Calculated properties

ordered Ba0.5Sr0.5FeCoP2 (space group No. 21), 1 + 1 superlattice by HSE03 -> calculated band gap 0.00 eV
Ti2FeIr (space group No. 225) by GGA-PBEsol -> volume 13.7 Å³ per atom
HoCsSe2 (space group R-3m) by r²SCAN -> calculated band gap 0.00 eV
FePtNiCu (space group No. 119) by LDA -> formation energy -0.10 eV per atom
Ir2Sn2SeS (space group P-1), 4 + 4 superlattice by LDA (remark: doubtful: it includes the strain energy of another functional's geometry) -> formation energy -0.46 eV per atom
TiTaWCo (space group No. 216) by r²SCAN -> volume 14.9 Å³ per atom
TaTiNbMo3 (space group No. 10), 1 + 1 superlattice by GGA-PBEsol -> density of states within about 0.4 eV of the Fermi level 0.952 states/eV per atom
BaHgGe (space group P63/mmc) by MS2 -> calculated band gap 0.00 eV
TiMoSe2Te2 (space group P3m1) by r2SCAN+rVV10 -> lattice constant a 3.520 Å, lattice constant c 26.90 Å, density 6.407 g/cm³, mean distance to the nearest neighbour 2.634 Å, mean distance from Ti to its 6 nearest neighbours 2.619 Å
Zr2HfGeO8 (space group No. 82), 1 + 1 superlattice by DD-RSH-CAM -> calculated band gap 7.01 eV
Ru3As2 (space group No. 164) by r²SCAN -> calculated band gap 0.00 eV
MoWCo8Pt2 (space group Pmn21), 2 + 2 superlattice by EAM (force field) -> shear modulus (Hill average) 76.56 GPa, Young's modulus (Hill average) 205.7 GPa, Poisson's ratio (Hill average) 0.343, longitudinal speed of sound in a polycrystal 5.052 km/s, transverse speed of sound in a polycrystal 2.469 km/s, elastic Debye temperature 355.1 K
SnAt2, two-dimensional crystal, two layers, turned 180°, At over At by r²SCAN -> calculated band gap 1.63 eV
TaZrInGa (space group No. 99) by LDA -> density of states within about 0.4 eV of the Fermi level 0.515 states/eV per atom
Pd2AgSn (space group No. 225) by GGA-PBEsol -> volume 16.3 Å³ per atom
CaYSeS (space group No. 99), 2 + 2 superlattice by GGA-PBEsol -> formation energy -2.05 eV per atom